| formula | system | theory | remark | binding energy (positive if they attract) (Ba_Hf(0) + Si_Hf(0) → Ba_Hf–Si_Hf(0)) [eV] |
|---|---|---|---|---|
| m-HfO2 | pair made of a Si-for-Hf substitution and a Ba-for-Hf substitution | HSE06 hybrid DFT | the host may rearrange around Ba_Hf–Si_Hf(0); the host may rearrange around Ba_Hf(0) | 2.06 |